Simulation summary

Calculations on a sheet of CdAt2 (space group R-3m) (3 layers) with r2SCAN+D3(BJ) yield a cleavage energy E<sub>cl</sub> of 0.22 J m⁻².
Calculations on a sheet of TiSn3S2Se6 (space group Cm) (1 layer) with HSE06+D3 yield a cleavage energy E<sub>cl</sub> of 0.22 J m⁻².
With r2SCAN+D3(BJ), we obtain for a two-dimensional structure of monoclinic RhBr<sub>3</sub> (space group C2/m) (3L) a cleavage energy E<sub>cl</sub> of 0.25 J m⁻².
With rVV10, we obtain for a two-dimensional structure of rhombohedral CaGe<sub>2</sub>As<sub>2</sub> (space group R-3m) (thickness 1 layer) a cleavage energy E<sub>cl</sub> of 0.75 J m⁻².